## rutile tin dioxide, nitrogen-hydrogen pair (N_O–H_i), charge +1, spin 1/2, about Cs symmetry, nucleus: Sn with 5 O at 2.03 to 2.07 Å and 1 N at 2.13 Å, 2.13 Å from the atom with the most spin
DD-PBE0 on HSE06 geometries results
remark: a lower, rearranged state exists; the isotropic part lacks core polarization
Fermi contact term of the ¹¹⁹Sn hyperfine interaction: 263 MHz
axial component b of the tin-119 hyperfine tensor (A∥ = A_iso + 2b): 8.60 MHz